Simulation summary

Calculations on neutral V_Co (next to 8 Al, 1 Co and 1 Rh) in Al10Co3PtRh (Pm, no. 6) (30-atom supercell, elemental reference states) with MACE-MPA-0 (machine-learned potential) yield a defect formation enthalpy ΔH_f of 1.72 eV.

With hybrid DFT (HSE06), we obtain for the (001) surface of Ge (P43212) (7.1 Å film, hydrogen-capped) a calculated minimum vertical band gap of 2.151 eV.

Calculations on the (11-20) surface of α-AlAgO2 (film 7.2 angstroms in thickness) with DFT (LDA) yield a VBM depth below vacuum of 5.49 eV.

With AM05, we obtain for the (0 1 0) surface of M'-TaYO4 (P2/c, no. 13) (film 16.3 angstroms in thickness) (remark: doubtful: it includes the strain energy of another functional's geometry) a surface energy γ of 0.70 J/m².

With PBE+D3(BJ), we obtain for P_Se (site 2 of 4) in W3TaSe8 (P-6m2, no. 187) (x_P = 4.17%) an electronic DOS in a window of about ±0.4 eV centered on the Fermi energy of 0.287 states/eV per atom.

Calculations on Nb4VSe8 (P63/mmc) with hybrid DFT (HSE06) yield a maximum local spin moment of 1.833 μB.

With vdW-DF, we obtain for Si_Ga in Al2GaSrAs (P3m1, no. 156) (substitution level 1/6) an electronic DOS in a window of about ±0.4 eV centered on the Fermi energy of 0.233 states/eV per atom.

Calculations on the (0001) surface of ilmenite-type SnZnO3 (R-3, no. 148) (film 18.7 angstroms in thickness) with DFT (PBEsol) yield a surface energy γ of 0.45 J/m².